crystal & symmetry & case & theory & lowest optical phonon at the zone centre (negative if imaginary) [cm⁻¹] \\
\hline
La2IrTe & #166 & - & HSE06 hybrid DFT & 74.95 \\
HfRhCuAl & #216 & - & MACE-MPA-0 (machine-learned potential) & 104.5 \\
TiHfSb & #139 & - & r2SCAN meta-GGA & 87.20 \\
CdZn3Se3Te & Cm & -1.5% uniaxial strain along [001] & MACE-MPA-0 (machine-learned potential) & 29.69 \\
Li2ZnSiSe4 & #82 & constrained to the Li2CdSiSe4 lattice & r2SCAN meta-GGA & 73.17 \\
MoNiGe2 & #99 & - & DFT (PBEsol) & 55.07 \\
V3W & #225 & - & DFT-LDA & 211.9 \\
Co3NiCu8 & #164 & - & DFT (PBEsol) & 108.2 \\